First-principles data

fcc Pt(110) on top of tetragonal SrMoO4(001), lattice match 2 / r²SCAN+rVV10 with HSE06 band edges (remark: this method failed a lab check: a barrier's change between two metals on one substrate) / Ec − EF at the interface 1.26 eV / EF − Ev at the interface 3.92 eV